Calculations on the Mg(Si)–Mg(Si) complex in 4H-carborundum (4H, charge -1, S = 3/2, hexagonal and quasi-cubic Si sites, approx. C1 symmetry) with HSE (remark: such values missed their lab check; not corrected for spin contamination; values under 150 MHz may be the supercell's) yield a zero-field splitting D (spin-spin part only) of 457 MHz and a size of the zero-field splitting E (spin-spin part only) of 117 MHz.
Calculations on the C(O)–Ga(Al) complex in α-aluminium oxide (q = 0, S = 1, approximate C1 symmetry) with DD-PBE0 on HSE06 geometries (remark: such values missed their lab check; not corrected for spin contamination; values under 150 MHz may be the supercell's) yield a zero-field splitting D (spin-spin part only) of 21545 MHz and a size of the zero-field splitting E (spin-spin part only) of 147 MHz.